First-principles data

Compound & Symmetry & Case & Method & Remark & Result \\
\hline
PZO & Pbam, #55 & interstitial Ru atom & HSE06 & a lower state may be missing; this method missed its lab check on levels & zero phonon line (hole capture at charge +1) 2.09 eV; relaxation energy (hole capture at charge +1) 0.68 eV; mean phonon energy (hole capture at charge +1) 50 meV; lower bound on the Huang Rhys factor (hole capture at charge +1) 13.7; classical barrier to nonradiative capture (hole capture at charge +1) 0.73 eV; emission peak if radiative (hole capture at charge +1) 1.41 eV \\
ordered Ga$_{0.5}$Al$_{0.5}$Sb & P-4m2, #115 & Re on the Al site, ordered phase of the alloy & r2SCAN+rVV10 with HSE06 band edges & - & zero phonon line (electron capture at charge +1) 0.88 eV; relaxation energy (electron capture at charge +1) 0.06 eV; emission width at 300 K (electron capture at charge +1) 0.13 eV \\
ordered GeSe$_{0.25}$S$_{0.75}$ & P-1, #2 & Sb on the S site, atomically ordered alloy, substitution at the 2i Wyckoff site, 3 neighbouring Ge atoms, average site–Ge distance 2.44 Å & r2SCAN+rVV10 with HSE06 band edges & this method missed its lab check on levels & zero phonon line (electron capture at charge 0) 1.36 eV; relaxation energy (electron capture at charge 0) 0.22 eV; mean phonon energy (electron capture at charge 0) 18 meV; lower bound on the Huang Rhys factor (electron capture at charge 0) 12.5; classical barrier to nonradiative capture (electron capture at charge 0) 1.43 eV; emission width at 300 K (electron capture at charge 0) 0.26 eV \\
ordered In$_{0.25}$Al$_{0.75}$P & P-43m, #215 & Bi on the P site, ordered phase of the alloy & r2SCAN with HSE06 band edges & - & zero phonon line (electron capture at charge +1) 2.04 eV; relaxation energy (electron capture at charge +1) 0.29 eV; mean phonon energy (electron capture at charge +1) 29 meV; lower bound on the Huang Rhys factor (electron capture at charge +1) 10.0; classical barrier to nonradiative capture (electron capture at charge +1) 2.67 eV; emission width at 300 K (electron capture at charge +1) 0.30 eV \\
zinc-blende AlP & F-43m & Nb on Al's site & DD-RSH-CAM & - & zero phonon line (electron capture at charge +1) 1.44 eV; relaxation energy (electron capture at charge +1) 0.19 eV; mean phonon energy (electron capture at charge +1) 47 meV; lower bound on the Huang Rhys factor (electron capture at charge +1) 4.0; classical barrier to nonradiative capture (electron capture at charge +1) 2.10 eV; emission peak if radiative (electron capture at charge +1) 1.25 eV \\
yttrium aluminum garnet (YAG) & - & Ni on the Y site & HSE06 & this method missed its lab check on levels & zero phonon line (electron capture at charge 0) 4.99 eV; relaxation energy (electron capture at charge 0) 1.04 eV; mean phonon energy (electron capture at charge 0) 71 meV; lower bound on the Huang Rhys factor (electron capture at charge 0) 14.6; classical barrier to nonradiative capture (electron capture at charge 0) 3.76 eV; emission peak if radiative (electron capture at charge 0) 3.95 eV \\
zinc blende cadmium telluride & - & interstitial P atom & r2SCAN+rVV10 with HSE06 band edges & a lower state may be missing & zero phonon line (hole capture at charge 0) 0.85 eV \\
ordered Mg$_{0.75}$Cd$_{0.25}$Te & P-43m, #215 & interstitial W atom, ordered phase of the alloy & HSE06 & a lower state may be missing; a charge may not be stable; this method missed its lab check on levels & zero phonon line (hole capture at charge +1) 1.48 eV; relaxation energy (hole capture at charge +1) 0.25 eV; mean phonon energy (hole capture at charge +1) 27 meV; lower bound on the Huang Rhys factor (hole capture at charge +1) 9.1; classical barrier to nonradiative capture (hole capture at charge +1) 1.53 eV; emission peak if radiative (hole capture at charge +1) 1.23 eV \\
HfZrO4 & P-1 & Cd on Zr's site, an ordered alloy & r2SCAN with HSE06 band edges + a polaron self-interaction correction & - & zero phonon line (electron capture at charge -1) 4.12 eV; relaxation energy (electron capture at charge -1) 1.02 eV; mean phonon energy (electron capture at charge -1) 52 meV; lower bound on the Huang Rhys factor (electron capture at charge -1) 19.5; classical barrier to nonradiative capture (electron capture at charge -1) 2.36 eV; emission width at 300 K (electron capture at charge -1) 0.62 eV \\
luzonite-type Ga$_{0.75}$Al$_{0.25}$As & - & Ta on the Al site, ordered phase of the alloy & DD-RSH-CAM & - & zero phonon line (electron capture at charge +1) 1.20 eV; relaxation energy (electron capture at charge +1) 0.10 eV; emission peak if radiative (electron capture at charge +1) 1.10 eV; emission width at 300 K (electron capture at charge +1) 0.17 eV \\
dysprosia & Ia-3, #206 & Bi on the Dy site, at the 8a Wyckoff position with 6 O nearest neighbours, average distance 2.28 Å & r2SCAN with HSE06 band edges & - & zero phonon line (electron capture at charge +2) 3.67 eV; relaxation energy (electron capture at charge +2) 1.16 eV; mean phonon energy (electron capture at charge +2) 68 meV; lower bound on the Huang Rhys factor (electron capture at charge +2) 17.1; classical barrier to nonradiative capture (electron capture at charge +2) 1.35 eV; emission width at 300 K (electron capture at charge +2) 0.71 eV \\
GeAsSe & Pnna, #52 & interstitial B atom & HSE06 & a lower state may be missing; the guest may have taken a host atom's site; a charge may not be stable; this method missed its lab check on levels & zero phonon line (hole capture at charge 0) 1.31 eV; relaxation energy (hole capture at charge 0) 0.91 eV \\
cristobalite-like germanium diselenide & I-42d, #122 & Rh on the Ge site & HSE06 & - & zero phonon line (electron capture at charge 0) 1.46 eV; relaxation energy (electron capture at charge 0) 0.32 eV; mean phonon energy (electron capture at charge 0) 19 meV; lower bound on the Huang Rhys factor (electron capture at charge 0) 16.6; classical barrier to nonradiative capture (electron capture at charge 0) 1.01 eV; emission peak if radiative (electron capture at charge 0) 1.14 eV \\
bixbyite lanthana & - & interstitial Pd atom & r2SCAN with HSE06 band edges & a lower state may be missing & zero phonon line (electron capture at charge +2) 2.86 eV; relaxation energy (electron capture at charge +2) 1.51 eV; mean phonon energy (electron capture at charge +2) 52 meV; lower bound on the Huang Rhys factor (electron capture at charge +2) 29.0; classical barrier to nonradiative capture (electron capture at charge +2) 0.30 eV; emission width at 300 K (electron capture at charge +2) 0.75 eV \\
α-aluminium fluoride & R-3c, #167 & Pb on the Al site & r2SCAN with HSE06 band edges & this method missed its lab check on levels & zero phonon line (electron capture at charge 0) 5.41 eV; relaxation energy (electron capture at charge 0) 1.62 eV; mean phonon energy (electron capture at charge 0) 73 meV; classical barrier to nonradiative capture (electron capture at charge 0) 2.23 eV; emission width at 300 K (electron capture at charge 0) 0.86 eV \\
diamond cubic silicon & - & substitutional Ca dopant & r2SCAN with HSE06 band edges & a charge may not be stable; not converged with the cell's size & zero phonon line (electron capture at charge +1) 0.61 eV \\
ordered In$_{0.5}$Al$_{0.5}$P & P-4m2, #115 & Ni on the In site & r2SCAN with HSE06 band edges & this method missed its lab check on levels & zero phonon line (electron capture at charge 0) 1.50 eV; relaxation energy (electron capture at charge 0) 0.24 eV; mean phonon energy (electron capture at charge 0) 32 meV; lower bound on the Huang Rhys factor (electron capture at charge 0) 7.5; classical barrier to nonradiative capture (electron capture at charge 0) 1.69 eV; emission width at 300 K (electron capture at charge 0) 0.28 eV \\
cubic cerium dioxide & - & interstitial Pt atom & r2SCAN with HSE06 band edges & a lower state may be missing; an unsure finite-size correction & zero phonon line (hole capture at charge +3) 1.82 eV; relaxation energy (hole capture at charge +3) 1.18 eV; mean phonon energy (hole capture at charge +3) 36 meV; lower bound on the Huang Rhys factor (hole capture at charge +3) 33.0; classical barrier to nonradiative capture (hole capture at charge +3) 0.09 eV; emission width at 300 K (hole capture at charge +3) 0.63 eV \\
tetragonal perovskite BTO & - & Ag on the Ti site & r2SCAN with HSE06 band edges & the perfect host is probably unstable at 0 K & zero phonon line (hole capture at charge -3) 1.97 eV; relaxation energy (hole capture at charge -3) 0.77 eV; mean phonon energy (hole capture at charge -3) 76 meV; lower bound on the Huang Rhys factor (hole capture at charge -3) 10.2; classical barrier to nonradiative capture (hole capture at charge -3) 0.47 eV; emission width at 300 K (hole capture at charge -3) 0.60 eV \\
tungsten(VI) oxide & P2$_{1}$/c, #14 & interstitial Fe atom & r2SCAN with HSE06 band edges & a lower state may be missing; a charge may not be stable & zero phonon line (electron capture at charge +4) 2.26 eV; relaxation energy (electron capture at charge +4) 1.80 eV \\
MgZnSe2 & P-4m2 & interstitial Ti, an ordered alloy & r2SCAN+rVV10 with HSE06 band edges & a lower state may be missing & zero phonon line (hole capture at charge +1) 1.70 eV; relaxation energy (hole capture at charge +1) 0.41 eV; mean phonon energy (hole capture at charge +1) 24 meV; lower bound on the Huang Rhys factor (hole capture at charge +1) 17.3; classical barrier to nonradiative capture (hole capture at charge +1) 1.00 eV; emission width at 300 K (hole capture at charge +1) 0.36 eV \\
B1 lead selenide & - & interstitial W atom & HSE06 & a lower state may be missing; this method missed its lab check on levels & zero phonon line (hole capture at charge +3) 0.55 eV; relaxation energy (hole capture at charge +3) 0.22 eV; mean phonon energy (hole capture at charge +3) 15 meV; lower bound on the Huang Rhys factor (hole capture at charge +3) 14.9; classical barrier to nonradiative capture (hole capture at charge +3) 0.11 eV; emission peak if radiative (hole capture at charge +3) 0.32 eV \\
hafnium silicate & I4$_{1}$/amd, #141 & interstitial Ti atom & r2SCAN with HSE06 band edges & a lower state may be missing; an unsure finite-size correction & zero phonon line (electron capture at charge +3) 3.87 eV; relaxation energy (electron capture at charge +3) 0.95 eV; mean phonon energy (electron capture at charge +3) 79 meV; lower bound on the Huang Rhys factor (electron capture at charge +3) 12.0; classical barrier to nonradiative capture (electron capture at charge +3) 2.24 eV; emission width at 300 K (electron capture at charge +3) 0.68 eV \\
wurtzite cadmium selenide & P6$_{3}$mc, #186 & vanadium on the Cd site & r2SCAN+rVV10 with HSE06 band edges & this method missed its lab check on levels & zero phonon line (hole capture at charge 0) 1.43 eV; relaxation energy (hole capture at charge 0) 0.29 eV; mean phonon energy (hole capture at charge 0) 21 meV; lower bound on the Huang Rhys factor (hole capture at charge 0) 14.2; classical barrier to nonradiative capture (hole capture at charge 0) 1.10 eV; emission width at 300 K (hole capture at charge 0) 0.30 eV \\
Aurivillius-phase strontium bismuth tantalate & Cmc2$_{1}$, #36 & Ir on the Ta site & HSE06 & - & zero phonon line (hole capture at charge -1) 1.99 eV; relaxation energy (hole capture at charge -1) 0.89 eV; mean phonon energy (hole capture at charge -1) 71 meV; classical barrier to nonradiative capture (hole capture at charge -1) 0.34 eV; emission peak if radiative (hole capture at charge -1) 1.09 eV; emission width at 300 K (hole capture at charge -1) 0.63 eV \\
ordered Ga$_{0.25}$Al$_{0.75}$P & P-43m, #215 & Co on the Al site, ordered phase of the alloy & HSE06 & this method missed its lab check on levels & zero phonon line (electron capture at charge 0) 1.94 eV; relaxation energy (electron capture at charge 0) 0.18 eV; mean phonon energy (electron capture at charge 0) 36 meV; lower bound on the Huang Rhys factor (electron capture at charge 0) 5.1; classical barrier to nonradiative capture (electron capture at charge 0) 4.20 eV; emission peak if radiative (electron capture at charge 0) 1.76 eV \\
ordered inverse spinel zinc orthostannate & P4$_{1}$22, #91 & interstitial Cu atom & HSE06 & a lower state may be missing; this method missed its lab check on levels & zero phonon line (hole capture at charge +1) 1.90 eV; relaxation energy (hole capture at charge +1) 1.47 eV; mean phonon energy (hole capture at charge +1) 39 meV; classical barrier to nonradiative capture (hole capture at charge +1) 0.03 eV \\
magnesium aluminate spinel & Fd-3m, #227 & Ce on the Mg site & r2SCAN with HSE06 band edges & not checked against measurements & zero phonon line (electron capture at charge +2) 4.23 eV; relaxation energy (electron capture at charge +2) 1.01 eV; mean phonon energy (electron capture at charge +2) 96 meV; lower bound on the Huang Rhys factor (electron capture at charge +2) 10.5; classical barrier to nonradiative capture (electron capture at charge +2) 2.59 eV; emission width at 300 K (electron capture at charge +2) 0.75 eV \\
zirconium silicate & I4$_{1}$/amd, #141 & interstitial N atom & HSE06 & a lower state may be missing; this method missed its lab check on levels & zero phonon line (electron capture at charge 0) 3.49 eV; relaxation energy (electron capture at charge 0) 1.68 eV; mean phonon energy (electron capture at charge 0) 77 meV; lower bound on the Huang Rhys factor (electron capture at charge 0) 21.7; classical barrier to nonradiative capture (electron capture at charge 0) 0.49 eV; emission peak if radiative (electron capture at charge 0) 1.81 eV \\
YAl3N4 & Cm & Rh on Al's site, an ordered alloy, on the 2a site with 4 N neighbours at a mean 1.95 Å & HSE06 & - & zero phonon line (hole capture at charge -1) 2.14 eV; relaxation energy (hole capture at charge -1) 0.73 eV; mean phonon energy (hole capture at charge -1) 64 meV; lower bound on the Huang Rhys factor (hole capture at charge -1) 11.5; classical barrier to nonradiative capture (hole capture at charge -1) 0.68 eV; emission peak if radiative (hole capture at charge -1) 1.41 eV \\
alpha-quartz GeO2 & P3121 & Co on Ge's site & r2SCAN with HSE06 band edges & this method missed its lab check on levels & zero phonon line (hole capture at charge -1) 3.36 eV; relaxation energy (hole capture at charge -1) 0.75 eV; mean phonon energy (hole capture at charge -1) 80 meV; lower bound on the Huang Rhys factor (hole capture at charge -1) 9.4; classical barrier to nonradiative capture (hole capture at charge -1) 2.26 eV; emission width at 300 K (hole capture at charge -1) 0.61 eV \\
ordered GeSe$_{0.75}$S$_{0.25}$ & P-1, #2 & Sn on the Se site, atomically ordered alloy, substitution at the 2i Wyckoff site, 3 neighbouring Ge atoms, average site–Ge distance 2.57 Å & HSE06 & a charge may not be stable; a lower state may be missing & zero phonon line (hole capture at charge -1) 0.82 eV; relaxation energy (hole capture at charge -1) 0.20 eV; mean phonon energy (hole capture at charge -1) 17 meV; lower bound on the Huang Rhys factor (hole capture at charge -1) 12.2; classical barrier to nonradiative capture (hole capture at charge -1) 0.47 eV; emission peak if radiative (hole capture at charge -1) 0.62 eV \\